CsRbZnS (F-43m) by GGA-PBEsol => V/N 32.6 Å³/atom
ordered ZnS<sub>0.25</sub>Se<sub>0.75</sub> (Cm), (001) in-plane biaxial strain of -1.5%, no out-of-plane cell relaxation by r²SCAN => lowest zone-centre optic mode frequency (negative when imaginary) 54.99 cm-1, average high-frequency dielectric constant 6.143, zero-frequency electronic refractive index (directional average) 2.478
SiC<sub>2</sub>N<sub>4</sub> (Pn-3m), at 3 GPa by HLE16 => average high-frequency dielectric constant 2.336, zero-frequency electronic refractive index (directional average) 1.528, Δn (n<sub>e</sub> − n<sub>o</sub>) 0.000
PtNi5 (P-6m2), -1.5% biaxial strain in the (0001) plane by PET-OMat-S (machine-learned potential) (remark: without LO-TO splitting) => highest-frequency Γ mode without LO–TO splitting 284 cm-1